{"compound": "crystalline Ta₃Ag gate electrode on a-ZrO₂", "method": "r2SCAN with HSE06 band edges", "remark": "a learned potential made the glass; doubtful", "hole barrier [eV]": 4.071}
{"compound": "InP/In₀.₈₁₂₅Ga₀.₁₈₇₅As₀.₅₆₂₅P₀.₄₃₇₅ heterojunction grown on InP(001)", "method": "HSE06 with spin–orbit coupling", "electron barrier from the first layer into the second [eV]": -0.207, "hole barrier from the first layer into the second [eV]": -0.297, "calculated first layer's gap [eV]": 1.384, "calculated second layer's gap [eV]": 0.880}
{"compound": "a-Ta₀.₉Hf₀.₁O₂.₄₅ on a monolayer MoS₂ substrate", "method": "r2SCAN with hybrid band edges", "remark": "a learned potential made the glass; this method failed its lab check", "electron barrier [eV]": 1.193, "hole barrier [eV]": 2.344}
{"compound": "In(101) on MgAl2O4(001) (spinel structure)", "method": "r2SCAN+rVV10 with HSE06 band edges", "electron barrier [eV]": 2.89}
{"compound": "AlN(0001) covered by ZrCu₅", "method": "r²SCAN", "interface energy [J/m²]": 1.73}
{"compound": "CsCl(110) [Pm3̄m]/NaF(100) [Fm3̄m] heterojunction", "method": "r2SCAN+rVV10 with HSE06 band edges", "valence offset (film less substrate) [eV]": 2.11, "conduction offset (film less substrate) [eV]": -0.13}
{"compound": "In0.125Al0.875As0.5625Sb0.4375/In0.625Al0.375As on InP(110)", "method": "HSE06 with spin–orbit coupling", "electron barrier from the first layer into the second [eV]": -0.490, "hole barrier from the first layer into the second [eV]": 0.169, "calculated first layer's gap [eV]": 1.482, "calculated second layer's gap [eV]": 1.162}
{"compound": "PdTe₂(0001) [P3̄m1]/ZnSnAs₂(110) [I4̄2d]", "method": "r2SCAN+rVV10 with HSE06 band edges", "remark": "this method failed a lab check: a barrier's change between two metals on one substrate", "electron barrier [eV]": 0.24, "hole barrier [eV]": 0.40}